Compound & Space group & Case & Functional & Remark & Result \\
\hline
Y4C3 & I-43d & (110) surface, ending in half a plane of Y over Y & r²SCAN & - & scalar surface stress ½ Tr f (positive if tensile) 1.8 N/m \\
BiInS$_3$ & Pnma & In-on-Bi antisite defect & r2SCAN+rVV10 with HSE06 band edges & further charges may be stable & number of unpaired electrons per defect of charge +2 0.00; number of unpaired electrons per defect of charge 0 0.00; number of unpaired electrons per defect of charge -1 1; number of unpaired electrons per defect of charge -2 0.00 \\
CdAsP & I212121 & P vacancy & HSE & - & (1+/0) charge transition level above the VBM 1.13 eV; donor ionization energy (1+/0) 0.01 eV \\
cubic InP & F$\bar{4}$3m & Sn incorporated on the P sublattice, in the growth limit that most favours this defect & r2SCAN+rVV10 with HSE06 band edges & - & midgap formation energy 1.38 eV \\
theta-Al$_2$O$_3$ & - & Si incorporated on the Al sublattice next to N incorporated on the O sublattice & HSE & - & (2+/1+) charge transition level above the VBM 0.48 eV; (2+/1+) charge transition level below the CBM 6.09 eV; (1+/0) charge transition level above the VBM 1.65 eV; donor ionization energy (1+/0) 4.92 eV \\
elpasolite Cs$_2$NaErCl$_6$ & - & Cl vacancy & HSE & 4f levels left out & (1+/0) charge transition level above the VBM 5.09 eV; donor ionization energy (1+/0) 1.62 eV; acceptor ionization energy (0/1−) 5.97 eV; (0/1−) charge transition level below the CBM 0.74 eV \\
LaPt & Cmcm & (1 1 0) slab, La termination above Pt & r²SCAN & - & out-of-plane displacement of outer lanthanum atoms (positive away from the slab centre) -0.17 Å \\
wurtzite AlN & - & Si incorporated on the Al sublattice next to Hf incorporated on the Al sublattice & HSE & the host may rearrange around Hf_Al–Si_Al(-2); shallow levels aren't counted & lowest stable q -2 e \\
AuSe2Br & Cm & - & r2SCAN+rVV10 & - & nearest-neighbour Au–Se distance 2.51 Å; first-neighbor distance r(Se–Se) 2.52 Å; nearest-neighbour Se–Br distance 2.79 Å \\
Li$_2$CuO$_2$ & Immm & (0 1 1) slab, Li termination above O, from the bulk band edges & r²SCAN & - & CBM depth below vacuum 2.01 eV \\
NaPO$_3$ & P$\bar{1}$ & Li in an interstitial position & r2SCAN with HSE06 band edges & further charges may be stable & number of unpaired electrons per defect of charge +1 0.00; number of unpaired electrons per defect of charge 0 1 \\
AgCuInGaTe$_4$ & I$\bar{4}$ & In-on-Ga antisite defect, in the growth limit that most favours this defect & r2SCAN+rVV10 with HSE06 band edges & - & midgap formation energy 0.04 eV \\
ZnV1.5Fe0.5O4 & I41/a & random alloy & r2SCAN+U & - & V/N 10.7 Å³ per atom \\
Ba2ZnGe2O7 & P-421m & Ni on Zn's site, in the growth that favours it most & r2SCAN with HSE06 band edges & - & midgap formation energy 0.45 eV \\
Hf2N2S & Immm & (001) surface, ending in half a plane of S over Hf & r²SCAN & - & out-of-plane displacement of outer sulfur atoms (positive away from the slab centre) -0.12 Å \\
periclase (MgO) & - & Mg vacancy next to Na incorporated on the Mg sublattice & r²SCAN & - & binding energy E$_b$ (isolated defects minus complex) for Na$_\text{Mg}$′ + V$_\text{Mg}^{•}$ → (Na$_\text{Mg}$-V$_\text{Mg}$)$^{×}$ 0.41 eV; binding energy E$_b$ (isolated defects minus complex) for Na$_\text{Mg}$′ + V$_\text{Mg}^{×}$ → (Na$_\text{Mg}$-V$_\text{Mg}$)′ 0.10 eV; binding energy E$_b$ (isolated defects minus complex) for Na$_\text{Mg}$′ + V$_\text{Mg}$′ → (Na$_\text{Mg}$-V$_\text{Mg}$)′′ -0.32 eV; binding energy E$_b$ (isolated defects minus complex) for Na$_\text{Mg}$′ + V$_\text{Mg}$′′ → (Na$_\text{Mg}$-V$_\text{Mg}$)′′′ -0.90 eV \\